At the LAK on r2SCAN geometries level, an O atom (bonded to 2 In and 1 Ga; 3.48 Å from the defect) at interstitial H (charge -1; as H on metal; nearest metals In at 1.8 Å, Ga at 2.8 Å, In at 3.1 Å, In at 3.1 Å and Zn at 3.2 Å) in InGaZnO4 (amorphous, low density, 4.75 g/cm³) (remark: such values missed their lab check; a learned potential made the glass; usually not the lowest form at this charge) shows a quadrupole coupling C_Q of ¹⁷O of 2.86 MHz.